Computed values

ωB97M-V/SMD//B3LYP-D4 predicts that the oxidative attack of H₂SO₅ on the Si–Si bond of Si(SiH₃)₃–SiH₃ (a cluster representing silicon) in water (extra explicit H2O: 3, etchant: 1 M and preassociated, oxidation: single-step) (remark: this method missed its lab check) has a gas-phase electronic energy component of the Gibbs free energy of activation at 25 °C of 189.4 kJ mol⁻¹, a solvation contribution to the Gibbs free energy of activation (implicit solvent, 25 °C) of -106.9 kJ mol⁻¹, a ΔZPE term of the free-energy barrier ΔG‡ at 25 °C of -4.1 kJ mol⁻¹, a thermal enthalpy part of the Gibbs energy barrier at 25 °C of 0.4 kJ mol⁻¹ and a contribution of the entropy of activation to ΔG‡ at 25 °C (−TΔS‡) of 54.0 kJ mol⁻¹.
DFT (r2SCAN) predicts that an unsupported (0001) film with a thickness of 1 nm, made of trigonal Al₃Cu₂ [P3̄m1] (10 atomic layers thick, terminated on each side by Al 0.95 Å above the next Cu plane before relaxation, current in the [11̄00] direction at 300 K) (remark: not checked against measurements) has a ballistic Landauer conductance per width of 9.90 G₀/nm, a ballistic conductance per unit cross-sectional area of 0.769 ×10¹⁵ S/m², a bulk-normalized ballistic conductance per area of 1.38 and a σ/σ_bulk (same constant τ) of 1.16.
hybrid DFT (HSE06) gives Zn replacing La (Zn_La) in hexagonal lanthanum sesquioxide [P3̄m1] (charge +1, spin 1, about Cs symmetry, nucleus: La with 7 O at 2.34 to 2.80 Å, 2.76 Å from the atom with the most spin, mean of 2 alike) (remark: a lower, rearranged state exists; the isotropic part lacks core polarization) a smallest-magnitude principal value of the ¹³⁹La hyperfine tensor of -6.27 MHz, a lanthanum-139 principal hyperfine constant A_2 (second largest in magnitude) of -7.51 MHz and a largest-magnitude principal value of the HFC tensor A(¹³⁹La) of -8.62 MHz.
hybrid DFT (HSE06) predicts that La replacing Dy (La_Dy) in cubic dysprosium sesquioxide (site 8a, first coordination shell 6 × O, average site–O distance 2.28 Å) (remark: a further charge may be stable) has a maximum stable charge state, q_max of 0.00 e and a q_min (lowest stable charge state) of -1 e.
r²SCAN with HSE06 band edges predicts that Cu replacing Mg (Cu_Mg) in cubic Zn₃MgSe₄ [P4̄3m] (ordered compound, μ_i set to the pure elements) (remark: not checked against measurements) has a formation energy (E_F = E_g/2) of 2.78 eV and a favored charge state for the Fermi level at the gap center of -1 e.
HSE06-D3(BJ)//r²SCAN+rVV10 predicts that the reaction Al* + F* + CH3SH(g) → Al(SCH3)* + HF(g) at a top Al atom (originally bonded to 6 F) on α-AlF3(01-12) at its sixfold site (1.92 nm² cell) (remark: not checked against measurements) has a ΔE_uptake of the ligand of 0.67 eV.
PBEsol on r²SCAN geometries predicts that Cl on O's site (2.2 Å into the monoclinic HfO2(001) from the electrode's outer plane; nearest its centre are Cl at 0.0 Å, Ta at 2.5 Å and Hf at 2.5 Å) in a stack of m-phase HfO₂(001) contacted on both sides by TaN(001) (remark: atoms' shifts narrowly missed their lab check; one small model of the interface; the stack has a lower, rebuilt form) has an initial-state Ta 4f binding energy shift due to the defect, for a single atom 2.5 Å from the defect centre of -0.12 eV, an initial-state Hf 4f binding energy shift due to the defect, for a single atom 2.5 Å from the defect centre of 0.16 eV, an initial-state Hf 4f binding energy shift due to the defect, for a single atom 2.6 Å from the defect centre of 0.06 eV, an initial-state O 1s binding energy shift due to the defect, for a single atom 2.7 Å from the defect centre of 0.15 eV, an initial-state N 1s binding energy shift due to the defect, for a single atom 2.8 Å from the defect centre of -0.05 eV and an initial-state O 1s binding energy shift due to the defect, for a single atom 2.8 Å from the defect centre of -0.14 eV.
B3LYP-D4/C-PCM predicts that the second transition state for NH₃-assisted hydrolysis of the Si–N bond in the silicon nitride cluster model Si(NH₂)(OH)₂-NHSiH₃ in aqueous solution (3 further explicit waters, etchant at 1 mol/L, associative path; at this point: H transfer) has a Si–N(leaving group) distance of 1.746 Å and a magnitude of the imaginary frequency ν‡ of 543 cm⁻¹.
PBEsol ΔSCF on r²SCAN geometries gives the La-S pair (La_Hf–S_O) in monoclinic hafnium(IV) oxide [P2₁/c] (charge +1, on the O site with 3 Hf at 2.04 to 2.14 Å, atom: O with 2 Hf at 1.98 to 2.12 Å and 1 La at 2.24 Å, 2.2 Å from the defect) (remark: such values missed their lab check) an O 1s BE shift referenced to the same crystallographic site in the pristine host of -0.20 eV and an O 1s core-level binding energy shift relative to the average over O sites in the perfect crystal of -0.43 eV.
HSE06 on r²SCAN geometries predicts that an In atom (bonded to 6 O; 3.91 Å from the defect) at interstitial H (charge -1; as a hydroxyl; nearest metals Ga at 2.5 Å, Ga at 2.5 Å, In at 2.6 Å, In at 2.7 Å and In at 2.8 Å) in amorphous In-Ga-Zn oxide (In:Ga:Zn = 4:1:1) (remark: such values missed their lab check, which had only other elements; a learned potential made the glass; the structure isn't a minimum in HSE06; metals trap two of the electrons, and in HSE06 such forms are almost never as stable as charge +1) has a ¹¹⁵In quadrupole coupling C_Q (eQV_zz/h) of -170 MHz.
RPBE on r²SCAN geometries gives Sb at an Ti site in a-Ti₄₇N₃₃O₂₀ (avg. over sites) (remark: not checked against measurements; a learned potential made the glass; some hops don't start from their lowest state; sites were chosen for an easy hop of the host's atom) an energy barrier for hopping into an adjacent Ti vacancy of 0.21 eV.
LAK on r²SCAN geometries gives an O atom (neighbours Ga at 1.84 Å (which has 4 O), Zn at 1.99 Å (3 O), Ga at 2.17 Å (5 O), Zn at 2.24 Å (3 O); 2.89 Å from the defect) at an O vacancy holding one H (charge -1; as H on metal; the missing O was bonded to 1 Ga and 2 Zn; nearest metals Ga at 1.7 Å, Zn at 2.0 Å, Zn at 2.3 Å, Zn at 2.8 Å and Ga at 3.6 Å) in Ga-Zn-O in the amorphous phase (Ga:Zn at. ratio 1:1) (remark: such values missed their lab check; a learned potential made the glass; it may ionize in a larger cell; metals trap two of the electrons; the sign means little, as η is near 1) an electric quadrupole coupling constant C_Q of the O-17 nucleus of 1.85 MHz and an asymmetry parameter of the nuclear quadrupole interaction of 1.
DFT (r2SCAN) predicts that cubic gallium monophosphide [F4̄3m] (shear plane (111), shear direction [11̄0], remaining stresses zero) has a normal strain ε_n across the shear plane at γ = 21% of 0.4 %, a normal strain ε_n across the shear plane at γ = 24.5% of 0.3 %, a normal strain ε_n across the shear plane at γ = 28% of 0.2 %, a normal strain ε_n across the shear plane at γ = 31.5% of -0.1 %, a normal strain ε_n across the shear plane at γ = 35% of -0.5 % and a normal strain ε_n across the shear plane at γ = 38.5% of -0.8 %.
PBEsol on r²SCAN geometries gives a single Ag interstitial in amorphous SiOₓ, x = 1.5 (charge -1, Fermi level at the gap centre, ⟨lowest-energy site⟩ averaged over the simulation cells) (remark: not checked against measurements; the glass is a bond-switching model) a heat of solution relative to bulk Ag of 2.65 eV and a solution energy relative to a free Ag atom of -0.44 eV.
HSE06 on r²SCAN geometries gives an O atom (neighbours Zn at 1.93 Å (which has 4 O), Zn at 2.04 Å (5 O), Zn at 2.05 Å (5 O), Zn at 2.14 Å (5 O); 2.7 Å from the defect) at interstitial H (charge -1; as H on metal; nearest metals Zn at 1.6 Å, Zn at 1.8 Å, Zn at 2.7 Å, Zn at 3.0 Å and Ga at 3.1 Å) in amorphous In-Ga-Zn-O (In:Ga:Zn = 1:1:4) (remark: such values missed their lab check; a learned potential made the glass; usually not the lowest form at this charge) an electric quadrupole coupling constant C_Q of the O-17 nucleus of 2.75 MHz and an asymmetry parameter of the nuclear quadrupole interaction of 0.78.
transition-state theory on PBEsol with r²SCAN+rVV10's prefactor gives the Co adatom on pseudomorphic 2 ML Mo/Ru(0001) (remark: not checked against measurements; functionals disagree on its spin; the added element's arrangement is assumed) a site-to-site jump frequency per path along the easiest direction at 25 °C of 8e+07 s⁻¹, a site-to-site jump frequency per path along the easiest direction at 100 °C of 6.1e+08 s⁻¹, a site-to-site jump frequency per path along the easiest direction at 250 °C of 6.2e+09 s⁻¹ and a site-to-site jump frequency per path along the easiest direction at 400 °C of 2.2e+10 s⁻¹.